{"formula": "phi-AgIn2", "sg": "I4/mcm", "case": "Au substituting for In, 1 in 16", "xc": "r²SCAN", "remark": "doubtful: the k-mesh, or the interpolation on it, may be too coarse", "lattice constant a [Å]": 6.805, "lattice constant c [Å]": 5.775}
{"formula": "Cs2PbTe2", "sg": "C2/c", "xc": "HSE06", "calculated widest gap near the Fermi level [eV]": 2.175, "calculated gap between filled and empty levels [eV]": 2.175}
{"formula": "ZnMoO4", "sg": "P2/c", "case": "Mg substituting for Zn, 1 in 8", "xc": "HSE06", "substitution energy [eV]": -2.92}
{"formula": "BaZnIn4 (110)", "sg": "Cmcm", "case": "film 9.0 angstroms in thickness", "xc": "PET-OMAD-S (machine-learned potential)", "surface energy [J/m²]": 0.52}
{"formula": "ZrAuInSn", "sg": "Pmmm", "case": "neutral indium vacancy defect, 32-atom simulation cell", "xc": "HSE06", "density of states within about 0.4 eV of the Fermi level [states/eV per atom]": 0.336}
{"formula": "Sc6As4SeS", "sg": "C2", "xc": "TM", "remark": "doubtful: it includes the strain energy of another functional's geometry", "energy of mixing from Sc3As2Se and Sc3As2S in the C2/c structure [meV/atom]": 0.788}
{"formula": "Sc3AsS2", "sg": "P-3m1", "case": "Si substituting for As, 1 in 4", "xc": "r2SCAN+SOC", "density of states within about 0.4 eV of the Fermi level [states/eV per atom]": 0.408}
{"formula": "Sc2Rh5B2Ge", "sg": "P4/mbm", "case": "zirconium dopant on a scandium site, 1 out of 8", "xc": "HSE06", "substitution energy [eV]": 0.47}
{"formula": "V3Mo5", "sg": "P4/mmm", "case": "W substituting for V (site 1 of 2), 1 in 12", "xc": "r2SCAN+SOC", "density of states within about 0.4 eV of the Fermi level [states/eV per atom]": 0.562}
{"formula": "ordered AlP0.8Sb0.2 (100)", "sg": "I-4", "case": "film 8.8 angstroms in thickness", "xc": "HSE06", "ionization potential [eV]": 4.97}
{"formula": "W2Ru3Ir3", "sg": "Pm", "case": "neutral tungsten-on-iridium antisite (site 1 of 3), supercell size: 32 atoms, reference: pure elements", "xc": "r2SCAN+D3(BJ)-ATM", "remark": "doubtful: it includes the strain energy of another functional's geometry", "defect formation energy [eV]": 1.58}
{"formula": "ordered Ga0.5Al0.5As (100)", "sg": "Imm2", "case": "film 7.4 angstroms in thickness", "xc": "PET-OMAD-S (machine-learned potential)", "surface energy [J/m²]": 0.39}
{"formula": "V9Cu (010)", "sg": "Cmmm", "case": "film 4.0 angstroms in thickness", "xc": "PBEsol", "density of states within about 0.2 eV of the Fermi level [states/eV per atom]": 1.529}
{"formula": "Hf4C2SbAs", "sg": "P-6m2", "case": "titanium dopant on a hafnium site (site 1 of 2), 1 out of 16", "xc": "r²SCAN", "lattice constant a [Å]": 3.404, "lattice constant c [Å]": 13.09, "mean distance from the doped site to its 3 nearest neighbours [Å]": 2.265, "change in volume per atom [%]": -0.873}
{"formula": "TaPdCu4", "sg": "F-43m", "case": "neutral copper vacancy defect, 24-atom simulation cell", "xc": "HSE06", "density of states within about 0.4 eV of the Fermi level [states/eV per atom]": 0.334}
{"formula": "Co2Pd2Ni5", "sg": "C2/m", "case": "(100) surface, 10.2 Å film", "xc": "r²SCAN", "density of states within about 0.2 eV of the Fermi level [states/eV per atom]": 0.975, "spin polarisation near the Fermi level [%]": -69.25, "largest spin moment on one atom [μB]": 2.202}